* wz-GaN:Sr,Zr with 12.5% Sr and 12.5% Zr as percentages of all cation sites, stress-free, one quasi-random Ga36Sr6Zr6N48 cell, uniform polarization reversal through the layered hexagonal structure: LDA (remark: the same calculation in r2SCAN+rVV10 missed its lab check; real films switch at far lower fields) ideal coercive field from the steepest point of the switching energy profile, forward 27.7 MV/cm, intrinsic coercive field from the maximum slope of the switching path, backward 27.6 MV/cm
* wz-GaN:Mg,Ta with 8.33% Mg and 4.17% Ta as percentages of all cation sites, stress-free, one quasi-random Ga42Mg4Ta2N48 cell, uniform polarization reversal through the layered hexagonal structure: LDA (remark: the same calculation in r2SCAN+rVV10 missed its lab check; real films switch at far lower fields) ideal coercive field from the steepest point of the switching energy profile, forward 33.7 MV/cm, intrinsic coercive field from the maximum slope of the switching path, backward 34.7 MV/cm